Simulation summary

Al2Ca in Fd-3m, Al self-interstitial (Al_i); RPBE + transition-state theory with r2SCAN vibrations (remark: the same calculation in r2SCAN missed its lab check on diffusion in compounds); log₁₀ of the defect's own diffusivity (cm²/s, not multiplied by defect concentration) at 300 °C -3.7